According to BEEF-vdW, CoPt$_5$ (Cmmm) has a density of states within about 0.2 eV of the Fermi level of 1.303 states/eV per atom, a spin polarisation near the Fermi level of -32.49 % and a largest spin moment on one atom of 2.066 μB.
At the HISS level, the (010) surface plane of Ba$_3$Ag$_4$Sn$_2$ (C2/m) (film 9.6 angstroms in thickness) shows a density of states within about 0.2 eV of the Fermi level of 0.542 states/eV per atom.
According to vdW-DF-C09, the (110) surface plane of TiMnFeCo (F$\bar{4}$3m) (film 8.1 angstroms in thickness) (remark: doubtful) has a density of states within about 0.2 eV of the Fermi level of 0.974 states/eV per atom, a spin polarisation near the Fermi level of -22.87 % and a largest spin moment on one atom of 3.136 μB.
At the BEEF-vdW level, Cu7GaSi2 (I4/mmm) shows a density of states within about 0.2 eV of the Fermi level of 0.288 states/eV per atom.
At the PBEsol level, GeSi$_6$C (R3m) shows a density of states within about 0.2 eV of the Fermi level of 0.058 states/eV per atom.
According to r2SCAN+rVV10, a sheet of PtPd2Te3Se3 (R3) (3 layers) has a density of states within about 0.2 eV of the Fermi level of 0.371 states/eV per atom.
According to r2SCAN, the (11$\bar{2}$0) surface plane of Hf$_2$CBi (P6$_3$/mmc) (film 6.8 angstroms in thickness) (remark: doubtful) has a density of states within about 0.2 eV of the Fermi level of 0.509 states/eV per atom.
At the r2SCAN level, the (110) surface plane of Ru$_2$RhPt (P4mm) (film 7.6 angstroms in thickness) shows a density of states within about 0.2 eV of the Fermi level of 1.226 states/eV per atom.
According to MS-PBEl, the (11-20) surface of TiMoC (R3m) (9.1 Å film) (remark: doubtful: the cells may differ in a second way, such as a distortion that only some of them made, so their differences needn't come from the stated change) has a density of states within about 0.2 eV of the Fermi level of 0.715 states/eV per atom.
At the HSE06 level, the (111) surface of NbRh3 (Pm-3m) (11.1 Å film) shows a density of states within about 0.2 eV of the Fermi level of 0.691 states/eV per atom.
At the HSE06 level, the (010) surface plane of PtNi$_3$Si$_4$ (P2$_1$/m) (film 8.5 angstroms in thickness) shows a density of states within about 0.2 eV of the Fermi level of 0.214 states/eV per atom.
At the LDA level, the (001) surface of TiGa (I41/amd) (9.6 Å film) shows a density of states within about 0.2 eV of the Fermi level of 0.809 states/eV per atom.
At the WC level, the (101) surface plane of Nb$_8$Ru (I4/mmm) (film 12.3 angstroms in thickness) shows a density of states within about 0.2 eV of the Fermi level of 0.946 states/eV per atom.
According to LDA, UCuSb2 (P4/nmm) has a density of states within about 0.2 eV of the Fermi level of 2.186 states/eV per atom, a spin polarisation near the Fermi level of 83.22 % and a largest spin moment on one atom of 2.084 μB.
At the r2SCAN level, the (101) surface plane of Ga$_6$Sn (P4/nbm) (film 9.4 angstroms in thickness) shows a density of states within about 0.2 eV of the Fermi level of 0.408 states/eV per atom.
According to LDA, the (001) surface of NpAs (Fm-3m) (11.4 Å film) has a density of states within about 0.2 eV of the Fermi level of 4.310 states/eV per atom, a spin polarisation near the Fermi level of 92.76 % and a largest spin moment on one atom of 3.622 μB.
According to r2SCAN+SOC, the (100) surface of CaIr2GaSi (P4/nmm) (6.2 Å film) has a density of states within about 0.2 eV of the Fermi level of 0.412 states/eV per atom.
At the HSE06 level, Nb$_2$Mo (I4/mmm) shows a density of states within about 0.2 eV of the Fermi level of 0.736 states/eV per atom and a mean Fermi velocity of 6.118 10⁵ m/s.
According to PBEsol, the (110) surface plane of SrCaAg (C2/m) (film 16.1 angstroms in thickness) has a density of states within about 0.2 eV of the Fermi level of 0.725 states/eV per atom.
At the OFR2 level, the (001) surface plane of NbGe (P2$_1$3) (film 12.7 angstroms in thickness) shows a density of states within about 0.2 eV of the Fermi level of 0.510 states/eV per atom.
At the LDA level, the (110) surface plane of Co$_3$CuAl$_4$ (P4/mmm) (film 10.0 angstroms in thickness) shows a density of states within about 0.2 eV of the Fermi level of 0.619 states/eV per atom.
According to HSE06, the (110) surface of TiPt (P4/mmm) (17.7 Å film) has a density of states within about 0.2 eV of the Fermi level of 0.860 states/eV per atom.
According to HSE06, the (110) surface plane of YSc$_4$Pd$_5$ (P4/mmm) (film 7.0 angstroms in thickness) has a density of states within about 0.2 eV of the Fermi level of 0.522 states/eV per atom.
According to r2SCAN, the (11-20) surface of Ru2Co3Ni2 (R3m) (6.4 Å film) has a density of states within about 0.2 eV of the Fermi level of 1.059 states/eV per atom, a spin polarisation near the Fermi level of -37.15 % and a largest spin moment on one atom of 2.127 μB.
According to r2SCAN, the (100) surface plane of NiAl$_2$ (I4/mmm) (film 4.0 angstroms in thickness) has a density of states within about 0.2 eV of the Fermi level of 0.559 states/eV per atom.
At the HSE12s+SOC level, the (0001) surface plane of RuPt$_2$Al$_4$ (R$\bar{3}$m) (film 13.7 angstroms in thickness) shows a density of states within about 0.2 eV of the Fermi level of 0.330 states/eV per atom.
At the r2SCAN level, the (110) surface of Ti4VFe5 (P4/mmm) (8.2 Å film) (remark: doubtful) shows a density of states within about 0.2 eV of the Fermi level of 0.747 states/eV per atom, a spin polarisation near the Fermi level of -32.10 % and a largest spin moment on one atom of 2.608 μB.
According to PBEsol, the (110) surface plane of MnFe$_4$Al$_3$ (P4/mmm) (film 4.0 angstroms in thickness) has a density of states within about 0.2 eV of the Fermi level of 0.903 states/eV per atom, a spin polarisation near the Fermi level of -27.35 % and a largest spin moment on one atom of 3.324 μB.
At the PBEsol level, the (110) surface plane of CoPt$_4$Ni (P4/mmm) (film 7.7 angstroms in thickness) shows a density of states within about 0.2 eV of the Fermi level of 1.382 states/eV per atom, a spin polarisation near the Fermi level of -38.25 % and a largest spin moment on one atom of 2.034 μB.
According to BEEF-vdW, Mg$_3$Ni$_2$In$_2$ (R$\bar{3}$m) has a density of states within about 0.2 eV of the Fermi level of 0.327 states/eV per atom.
At the r2SCAN level, the (110) surface plane of Co$_3$In$_2$O$_8$ (C2/m) (film 9.9 angstroms in thickness) shows a density of states within about 0.2 eV of the Fermi level of 0.328 states/eV per atom, a spin polarisation near the Fermi level of -24.82 % and a largest spin moment on one atom of 1.904 μB.
At the HSE06 level, the (100) surface plane of Cu$_8$Al$_3$ (C2/m) (film 4.0 angstroms in thickness) (remark: doubtful) shows a density of states within about 0.2 eV of the Fermi level of 0.319 states/eV per atom.